At the PBEsol level, TiNb4In (Cmmm) shows an E_f of -0.04 eV atom⁻¹.
According to r2SCAN, ilmenite-type MgGeO3 has a m*_DOS,e of 0.36 m_0, a smallest principal value of the conduction-band effective mass tensor of 0.35 m_0, a m*e along the heaviest axis of 0.40 m_0, a splitting between the lowest and next conduction bands at the conduction band minimum of 3.01 eV, a DOS effective mass md* for holes of 10.88 m_0 and a smallest principal effective mass of holes of 2.94 m_0.
According to HSE06, CsV2SbO8 (P21/c) has a calculated E_gap of 4.45 eV.
According to r2SCAN, LiTi4Si4 (C2/m) has an energy relative to competing phases of 64 meV atom⁻¹ and a N(EF) of 0.49 per eV per atom.
At the r²SCAN+rVV10 level, Tl2Hg3S4 (C2/c) shows an E_f of -0.31 eV atom⁻¹.
At the r²SCAN+rVV10 level, Na2Li3Hg2Bi5 (I4mm) shows a lowest Γ-point optical vibrational wavenumber of 9 1/cm and a maximum phonon frequency ω_max at the Gamma point (no NAC) of 253 1/cm.
At the r2SCAN level, NaLiCu2O4 (P-1) (remark: without LO-TO splitting) shows a maximum zone-center phonon frequency (no LO-TO splitting) of 676 1/cm.
According to r2SCAN, Ni2GeP5 (C2/m, no. 12) has an E_f of -0.28 eV atom⁻¹.
According to r²SCAN+rVV10, La6Ge2I5Br2 (C2/m) has a crystal density of 5.31 g/cc, an energy relative to competing phases of 23 meV atom⁻¹, an E_coh of 4.53 eV atom⁻¹ and a N(EF) of 0.34 per eV per atom.
At the r2SCAN level, Nb7BaO9 (P4/mmm, no. 123) shows an E_f of -2.52 eV atom⁻¹.
At the r2SCAN level, MoV2O8 (Cm, no. 8) shows an ε∞ of 5.25, a lowest optical phonon frequency of -240 1/cm, a max. Gamma-point phonon frequency (incl. LO/TO splitting) of 1069 1/cm, a greatest of the three principal refractive indices of 2.56 and a largest principal Born effective charge of V of 10.64 e.
According to r2SCAN, NaLiAu (Fmmm) has an E_f of -0.34 eV atom⁻¹.